Calculated properties

With DFT (PBEsol), we obtain for ordered Hf0.5Ti0.5SnO4 (Imm2, No. 44) an energy of mixing from HfTi3O8 and HfSn3O8 in the Immm structure of 25.91 meV/atom.

With HSE06@PBE, we obtain for BiSb3Se2Te4 (Cm) a theoretical smallest direct gap of 0.873 eV.

Calculations on the (1 0 0) facet of ordered Hf0.5Ti0.5O2 (I-4m2, No. 119) (7.8 Å slab) with rSCAN (remark: doubtful: it includes the strain energy of another functional's geometry) yield a surface energy of 0.88 J/m2.

With PET-OMAD-S (machine-learned potential), we obtain for In2AlP2As (P3m1, No. 156) a lowest optical phonon at the zone centre (negative if imaginary) of 41.11 cm⁻¹.

Calculations on a neutral Te interstitial in trigonal Te (P3221) (27-atom cell, from the pure elements) with SevenNet-l3i5+D3(BJ) (machine-learned potential) (remark: doubtful: it relaxed to a cell whose proportions differ from the given one's by over 8%) yield a formation energy of 1.61 eV.

Calculations on InGaSSe (R3m) with PBE+D3(BJ) yield a lattice constant a of 3.806 Å and a lattice constant c of 24.12 Å.

With DFT (PBEsol), we obtain for Ta5NbC6 (C2/m) a shortest distance between two atoms of 2.207 Å.

With DFT-LDA, we obtain for a sheet of PtSSe (P21/m) (2 layers) a theoretical band gap of 0.65 eV.